DFT results

compound  symmetry  theory  remark  result
V2Se5  P2_1/m  LDA  -  density of states within about 0.4 eV of the Fermi level 0.601 states/eV per atom; spin polarisation near the Fermi level 34.92 %; largest spin moment on one atom 1.038 μB
Al6SbAsTe4  C2/m  BEEF-vdW  -  density of states within about 0.4 eV of the Fermi level 0.287 states/eV per atom; energy of mixing from Al3SbTe2 and Al3AsTe2 in the Immm structure 1.902 meV/atom
Pt5Mn  P2/m  r2SCAN  -  density of states within about 0.4 eV of the Fermi level 0.779 states/eV per atom; spin polarisation near the Fermi level 14.36 %; highest zone-centre vibration of the computed cell 223.5 cm⁻¹; largest spin moment on one atom 4.163 μB
SnGe8Pb3  Pmm2  PBEsol  -  density of states within about 0.4 eV of the Fermi level 0.176 states/eV per atom
rock-salt indium antimonide  Fm-3m  LDA  -  density of states within about 0.4 eV of the Fermi level 0.563 states/eV per atom
Hf2Al  Amm2  WC  -  density of states within about 0.4 eV of the Fermi level 0.699 states/eV per atom
GaBiSc2O  P4/mmm  MS2  -  density of states within about 0.4 eV of the Fermi level 0.641 states/eV per atom
V5Ge  Cmmm  OFR2  -  density of states within about 0.4 eV of the Fermi level 0.983 states/eV per atom
Au2Nb2Ta3Hf  I4mm  MS1  -  density of states within about 0.4 eV of the Fermi level 0.822 states/eV per atom; energy of mixing from Ta2NbAu and Hf2NbAu in the P4/mmm structure -4.414 meV/atom
NiCo2RuSi8  P4/mmm  LDA  doubtful  density of states within about 0.4 eV of the Fermi level 0.354 states/eV per atom
Ag2Cu6Ge  Imm2  optB88-vdW  -  density of states within about 0.4 eV of the Fermi level 0.288 states/eV per atom
B2 RuAl  -  vdW-DF3-opt2  -  density of states within about 0.4 eV of the Fermi level 0.775 states/eV per atom